Computed values

- RaZnO2 (space group P3_121, no. 152): DFT (r2SCAN) distance between the nearest zinc and oxygen atoms 1.93 Å, distance between the nearest radium and oxygen atoms 2.77 Å
- LaRhPdGe2 (space group P4/nmm, no. 129): DFT (r2SCAN) single-crystal elastic constant C11 190 GPa, single-crystal elastic constant C12 75.9 GPa, single-crystal elastic constant C13 114 GPa, single-crystal elastic constant C33 177 GPa, single-crystal elastic constant C44 48.4 GPa, single-crystal elastic constant C66 10.2 GPa